Task: estimate the r²SCAN+rVV10 result for the reaction O-H* + Ru(EtCp)2 → O-Ru(EtCp)* + EtCpH (Ru(EtCp)2 = bis(ethylcyclopentadienyl)ruthenium) at a full inhibitor layer of butylphosphonic acid (bound by BuPO3H2 + OH* → PC4H10O3* + H2O; 3.3 per nm²), less one molecule per cell, on amorphous HfO2 with 6.7×10¹⁴ OH/cm² (1.19 nm² surface unit cell) (remark: an unconfirmed saddle; one patch of a glass that a learned potential made).
Answer: reacting H-C distance at the transition state 1.09 Å, reacting Ru-O distance at the transition state 2.75 Å, reacting O-H distance at the transition state 2.48 Å, reacting Ru-C distance at the transition state (shortest of 5) 2.17 Å and reacting Ru-C distance at the transition state (longest of 5) 2.60 Å

Task: estimate the HSE06 hybrid DFT result for self-trapped holes (a peroxide at charge +2) in amorphous In-Ga-Zn oxide (In:Ga:Zn = 10:1:1) (on atoms within a few Å of an O site at the top of the valence band, originally bonded to In at 2.04 Å, In at 2.06 Å, In at 2.11 Å) (remark: a learned potential made the glass; not checked against measurements, and a related check on crystals missed; one site in one model).
Answer: transition level below conduction band (+2/0) 1.05 eV and transition level above valence band (+2/0) 0.98 eV

Task: estimate the HISS result for one N atom replacing one O atom in amorphous Ga-Zn oxide (Ga:Zn atomic ratio 1:2) (4-fold O site, pre-defect Zn–O distances 1.95/1.97/2.00/2.02 Å) (remark: a learned potential made the glass; not checked against measurements, and a related check on crystals missed; one site in one model).
Answer: transition level below conduction band (+1/-1) 1.37 eV and transition level above valence band (+1/-1) 2.32 eV

Q: What does HSE06 ΔSCF on r²SCAN geometries give for an Al-for-Ga substitution neighboring a vacancy on the Ga sublattice (Al_Ga–V_Ga) in α-GaN (charge -3, atom: Ga with 4 N at 1.85 to 1.99 Å, 3.1 Å from the defect) (remark: such values missed their lab check, which had only other elements)?
A: The core-level Ga 2p binding-energy shift (relative to the perfect crystal) is -1.44 eV.

Q: What does transition-state theory on ωB97M-V//r²SCAN+rVV10 give for (dimethylamino)trimethylsilane adsorbed on amorphous Al2O3 with a surface F density of 7.2 nm⁻² (10 Pa gas pressure, 1.11 nm² cell) (remark: not checked against measurements; one patch of a glass that a learned potential made; the slab has a lower form)?
A: The log10 of the equilibrium fractional coverage by the intact molecule, ignoring reactions (250 °C) is 0.0.

Task: estimate the ωB97M-V//PBE0-D3(BJ) result for gaseous Ir(hfac)3 (hfac: hexafluoroacetylacetonato).
Answer: ground-state spin multiplicity 1

Q: What does HSE06 hybrid DFT give for an O vacancy near the interface of amorphous Al2O3 on amorphous InGa3Zn2O8 (0.8 Å into the amorphous InGa3Zn2O8 from interface 2, at a site bonded to 1 Al + 2 Ga, Fermi level at the VBM of amorphous InGa3Zn2O8, against O2 molecules) (remark: one site in one model; not checked against measurements)?
A: The formation energy (charge 0) is 4.92 eV.

Q: What does r²SCAN+rVV10 give for the etch step *PtF3 + *F → PtF4(g) (the Pt is an adatom, and takes F from the terrace) on Pt(111) with 3.7×10¹⁴ F/cm² on its terrace (surface unit cell of 1.07 nm²) (remark: not checked against measurements)?
A: The reaction energy (to the adsorbed products, before desorption) is 0.00 eV and the reaction energy (to the adsorbed product in its lowest form found) is -0.23 eV.

Q: What does optB88-vdW//rev-vdW-DF2 give for MeCpH adsorbed on Sc/Si-terminated ScSi(010) (axes c < a < b) (MeCpH: 1-methylcyclopentadiene) (remark: the same calculation in rev-vdW-DF2 missed its lab check on binding energies)?
A: The harmonic free energy of adsorption at 10 Pa (200 °C) is -0.23 eV, the harmonic free energy of adsorption at 10 Pa (300 °C) is 0.05 eV and the harmonic free energy of adsorption at 10 Pa (400 °C) is 0.33 eV.

Q: What does r2SCAN meta-GGA give for an O atom (bonded to 2 In, 1 Ga and 1 Zn; 3.06 Å from the defect) at interstitial H (charge -1; as a hydroxyl; nearest metals Ga at 2.4 Å, In at 2.5 Å, In at 2.6 Å, In at 2.8 Å and Ga at 3.0 Å) in reduced-density amorphous InGaZnO4 (ρ = 4.75 g cm⁻³) (remark: such values missed their lab check; a learned potential made the glass; it may ionize in a larger cell; metals trap two of the electrons, and in HSE06 such forms are almost never as stable as charge +1)?
A: The quadrupole coupling C_Q of ¹⁷O is 1.85 MHz and the field-gradient asymmetry η is 0.82.

Task: estimate the optB88-vdW on rev-vdW-DF2 geometries result for an ordered monolayer of the aminosilane C22H49NSi (O-H* + R-SiMe2(NMe2) → O-SiMe2R* + HNMe2, R = octadecyl) on (0001) face of beta-Si3N4 covered with 6.0 OH and 6.0 NH per nm² (packing density 2 molecules/nm², 1 per supercell) (remark: not checked against measurements).
Answer: reaction energy per molecule (from the uncoated surface and the gas, negative if favourable) -2.85 eV

Task: estimate the transition-state theory on ωB97M-V//r²SCAN+rVV10 result for the etch step (*Si)SiCl3 → *SiCl + SiCl2(g) (SiCl2 leaving; once the site has reacted with 2 HCl) on silicon (100)-(2×1) with a single chlorine on each dimer atom (surface unit cell of 1.18 nm²) (remark: r2SCAN+rVV10 missed its lab check on barriers; includes the strain of a crowded layer).
Answer: log10 of the rate constant of crossing the barrier in s⁻¹ (25 °C) -16.9, log10 of the rate constant of crossing the barrier in s⁻¹ (250 °C) -4.0 and log10 of the rate constant of crossing the barrier in s⁻¹ (600 °C) 2.8

Q: What does PBE0-D3(BJ)//ωB97X-D3(BJ) give for the gas-phase dissociative ionization e⁻ + RhMe3 → RhMe2⁺ + CH3 + 2 e⁻ (remark: not checked against measurements; a ground state's spin is unsure)?
A: The thermochemical threshold energy at 0 K is 10.28 eV.

Task: estimate the r²SCAN+rVV10 result for ZrCl4 on W(110) precovered with 0.5 ML O in threefold hollow sites, (2×1) cell (adsorbed without dissociation, 0.88/nm²) (remark: not checked against measurements; at best metastable, as a reacted form is lower in r2SCAN+rVV10).
Answer: adsorption energy (negative if bound) -2.29 eV

Task: estimate the HISS result for near-interfacial V_O in an amorphous SiO2/InGaZnO4 bilayer, both layers amorphous (site in the amorphous InGaZnO4 film, 0.7 Å off interface 2, bonds to 1 indium, 1 silicon and 1 zinc) (remark: one site in one model; a lower structure may be missing; the same calculation in HSE06 missed its lab check).
Answer: effective correlation energy U (charge +1) -0.50 eV

Q: What does r2SCAN meta-GGA give for Ag at the Σ5 (310)[001] symmetric tilt grain boundary in fcc Cu (substituting for Cu 2.1 Å from the boundary plane, one solute atom per 0.81 nm²) (remark: this method missed its lab check)?
A: The segregation energy from a substitutional site in bulk Cu (negative if bound) is -0.18 eV.

Q: What does r²SCAN with HSE06 band edges + a polaron self-interaction correction give for a Nb-for-Bi substitution (Nb_Bi) in orthorhombic SrBi2Ta2O9 (space group Cmc2_1)?
A: The zero phonon line (hole capture at charge +1) is 3.32 eV, the relaxation energy (hole capture at charge +1) is 0.89 eV, the mean phonon energy (hole capture at charge +1) is 69 meV, the lower bound on the Huang Rhys factor (hole capture at charge +1) is 13.0, the classical barrier to nonradiative capture (hole capture at charge +1) is 1.65 eV and the emission width at 300 K (hole capture at charge +1) is 0.63 eV.

Task: estimate the r²SCAN on r²SCAN+rVV10 geometries result for an As atom (bonded to 3 H, and to Ru of the surface) of intact adsorbed AsH3 on bare Ru(0001) (coverage 0.99 per nm²) (remark: at best metastable, as a reacted form is lower).
Answer: Bader charge of As (ground state) 0.79 e, Bader charge of As (with the core hole, counting its charge) 0.46 e and adsorbate's gain of Bader electrons with the core hole (which overstates the charge transfer) 0.74

Q: What does B2GP-PLYP-D3(BJ)//ωB97X-D3(BJ) give for the gas-phase dissociative electron attachment e⁻ + SiMe3(NiPr2) → SiMe2(NiPr2)⁻ + CH3 (remark: not checked against measurements)?
A: The thermochemical threshold energy at 0 K is 2.90 eV.

Task: estimate the r2SCAN meta-GGA result for a Cr-for-Ba substitution (Cr_Ba) in tetragonal BaTiO3 (space group P4mm) (remark: the perfect host is probably unstable at 0 K).
Answer: local moment on the Cr atom (charge 0, in its PAW sphere) 3.23 μB

Q: What does PBEsol ΔSCF on r²SCAN+rVV10 geometries give for a Sn atom (bonded to 4 N, and to Co and Si of the surface) of intact adsorbed Sn(NMe2)4 on clean Si-Co-Si trilayer-terminated CoSi2(111) (adsorbate coverage of 0.91 per nm²) (remark: not checked against measurements; partly dissociated, with a bond stretched by over 18%; at best metastable, as a reacted form is lower)?
A: The core-level Sn 3d5/2 binding-energy shift (relative to Sn bonded to 4 N in gaseous Sn(NMe2)4, after adding the adsorbate-free surface's work function) is -0.16 eV.

Task: estimate the r2SCAN meta-GGA result for a Zn atom (bonded to 4 O; 3.46 Å from the defect) at an O vacancy (charge +2; the missing O was bonded to 2 In and 1 Zn; nearest metals In at 2.0 Å, In at 2.1 Å, Zn at 2.8 Å, Zn at 3.3 Å and Zn at 3.5 Å) in amorphous In-Zn-O with In:Zn = 1:1 (remark: such values missed their lab check; a learned potential made the glass).
Answer: quadrupole coupling C_Q of ⁶⁷Zn 27.8 MHz and field-gradient asymmetry η 0.58

Q: What does B2GP-PLYP-D3(BJ)//ωB97X-D3(BJ) give for the gas-phase dissociative ionization e⁻ + Ni(CO)2(NMe3) → Ni(CO)2⁺ + NMe3 + 2 e⁻ (remark: not checked against measurements; the double hybrid and the other functionals disagree)?
A: The thermochemical threshold energy at 0 K is 10.38 eV.

Task: estimate the LDA on r²SCAN+rVV10 geometries result for a polar o-phase (Pca21) ZrO2 (101) film with 12 layers of metal ions and vacuum on both sides (1 O²⁻ relocated to the positive face from the negative face for every 74 Å², 1 by 2 surface cell, polar direction parallel to c) (remark: not checked against measurements; rough, as the bare film leaves this phase).
Answer: energy change from the bare film (per pair of charges put on the faces, negative if favorable) -0.751 eV

Q: What does r2SCAN meta-GGA give for an O atom (bonded to 1 In, 1 Ga and 2 Zn; 2.90 Å from the defect) at an O vacancy (charge 0; the missing O was bonded to 1 In, 1 Ga and 1 Zn; nearest metals Zn at 1.5 Å, Ga at 1.6 Å, In at 2.5 Å, Ga at 3.1 Å and Ga at 3.1 Å) in amorphous InGaZnO_x (In/Ga/Zn molar ratio 1/3/2) (remark: such values missed their lab check; a learned potential made the glass)?
A: The quadrupole coupling C_Q of ¹⁷O is -2.52 MHz and the field-gradient asymmetry η is 0.50.

Task: estimate the r²SCAN+rVV10//rev-vdW-DF2 result for cyclo[CH(SiH2)CHCHCHCH]* ⟶ (Cp)* + SiH2* on CoSi(100) with mixed Co/Si termination (remark: the same calculation in rev-vdW-DF2 missed its lab check; the slab's lower magnetic state isn't used).
Answer: activation barrier from the adsorbed reactant 0.88 eV

Task: estimate the ωB97M-V//ωB97X-D3(BJ) result for the gas-phase dissociation AsMe2(NCO)⁻ (in loosely held pieces) → AsMe2 + NCO⁻ (remark: not checked against measurements).
Answer: dissociation energy at 0 K 0.39 eV

Task: estimate the r²SCAN with HSE06 band edges result for an Ar interstitial defect (Ar_i) in MgO (space group Fm-3m) (optimal growth conditions for doping, Ar at 0 eV on a chemical-potential scale where the pure element is 0) (remark: a lower state may be missing; not checked against measurements).
Answer: formation energy with Fermi level at valence band top (charge +1) 9.78 eV, formation energy with Fermi level at valence band top (charge 0) 12.57 eV and formation energy with Fermi level in mid gap 12.57 eV

Task: estimate the r²SCAN+rVV10 result for the reaction Mo(CO)6 → Mo(CO)6* (between the inhibitors) at a full inhibitor layer of 2,2,6,6-tetramethyl-3,5-heptanedione (enol) (bound by Hthd → C11H19O2* + ½ H2; 1.3 per nm²) on bare (110) face of molybdenum (1.54 nm² surface unit cell) (remark: not checked against measurements).
Answer: reaction energy (from the separated reactants to the adsorbed products) -4.47 eV

Task: estimate the LAK on r²SCAN geometries result for ZnO (P63mc) with Ge on 6.25% of the Zn sites (2.6×10²¹ cm⁻³) (periodic array of neutral dopants, at the undoped r2SCAN lattice, no spin-orbit coupling) (remark: not checked against measurements).
Answer: band velocity relative to the undoped band's (corrected for the array's band folding, conduction band, at the level that one electron per dopant would reach) 0.86, spectral weight kept by the unfolded band (conduction band, at the level that one electron per dopant would reach) 62 %, share of the band on Ge (conduction band, at the level that one electron per dopant would reach) 8.8 % and share of the band on the replaced atom before doping (conduction band, at the level that one electron per dopant would reach) 2.7 %

Q: What does transition-state theory on r²SCAN-D4//PBE0-D3(BJ) with Lindemann falloff give for the gas-phase reaction SiH3CH2CHCH2 → CH3CHCH2 + SiH2 (remark: the same calculation in ωB97M-V missed its lab check on main-group rates)?
A: The log10 of the rate constant in s⁻¹ (300 °C, in 100 Pa of N2) is -10.5.

Task: estimate the ωB97M-V without VV10//ωB97X-D3(BJ) result for gaseous SiF3(acac) (name: (acetylacetonato)trifluorosilane).
Answer: dipole moment 7.75 D